Computed values

orthorhombic SnGe5 [Imm2] (+4.5% biaxial (010) strain at constant perpendicular cell length) was studied in LDA, where its lowest ω_opt(Γ) (< 0 if imaginary) equals 68.32 cm⁻¹.

Within PBEsol, monoclinic BaSrAu4Ag2Zn4 [C2/m] (at 6 gigapascals) is found to have a lowest ω_opt(Γ) (< 0 if imaginary) of 28.93 cm⁻¹.

orthorhombic lutetium monosilicide [Cmcm] was studied in MACE-MPA-0 (machine-learned potential), where its lowest ω_opt(Γ) (< 0 if imaginary) equals 87.99 cm⁻¹.

Within PET-MAD-S 1.6 (machine-learned potential), omega-titanium (+1.2% strain applied along the [1-100] axis) is found to have a lowest ω_opt(Γ) (< 0 if imaginary) of 147.6 cm⁻¹.

tetragonal VPd2Pt [P4/mmm] was studied in LDA, where its lowest ω_opt(Γ) (< 0 if imaginary) equals 127.3 cm⁻¹.

tetragonal tungsten(VI) oxide [P-421m] (under biaxial strain of +0.75% in the (001) plane) was studied in B3LYP, where its lowest ω_opt(Γ) (< 0 if imaginary) equals 60.88 cm⁻¹.

Within PBEsol, monoclinic Ge5C3 [Cm] (under biaxial strain of +1% in the (001) plane) is found to have a lowest ω_opt(Γ) (< 0 if imaginary) of 75.99 cm⁻¹.

rhombohedral BaPdGe2 [R-3m] was studied in PET-OMat-S (machine-learned potential), where its lowest ω_opt(Γ) (< 0 if imaginary) equals 82.90 cm⁻¹.

Within HSEsol, ReB2-type RuB2 [P63/mmc] is found to have a lowest ω_opt(Γ) (< 0 if imaginary) of 186.2 cm⁻¹.

Rb2NaZnF6 [Fm-3m] was studied in r2SCAN, where its lowest ω_opt(Γ) (< 0 if imaginary) equals 93.46 cm⁻¹.

Within HSE06, tetragonal MoRu4Al3 [P4/mmm] is found to have a lowest ω_opt(Γ) (< 0 if imaginary) of 165.5 cm⁻¹.

monoclinic YInF4 [C2/c] (cell parameters taken from ScInF4) was studied in r2SCAN, where its lowest ω_opt(Γ) (< 0 if imaginary) equals 27.83 cm⁻¹, its direction-averaged optical dielectric constant equals 3.227 and its n∞ (orientational average) equals 1.796.

trigonal Al2TaC3 [P-3m1] was studied in HSE06, where its lowest ω_opt(Γ) (< 0 if imaginary) equals 45.46 cm⁻¹.

Within PET-OMat-S (machine-learned potential), monoclinic lutetium titanate [C2/m] (-1.5% strain applied along the [001] axis) is found to have a lowest ω_opt(Γ) (< 0 if imaginary) of 102.5 cm⁻¹.

orthorhombic BaSrCa2Si2 [Pmn21] was studied in PBEsol, where its lowest ω_opt(Γ) (< 0 if imaginary) equals 57.86 cm⁻¹.

trigonal ScGaAlN3 [P3m1] was studied in PBEsol, where its lowest ω_opt(Γ) (< 0 if imaginary) equals 136.5 cm⁻¹, its direction-averaged optical dielectric constant equals 7.974 and its n∞ (orientational average) equals 2.824.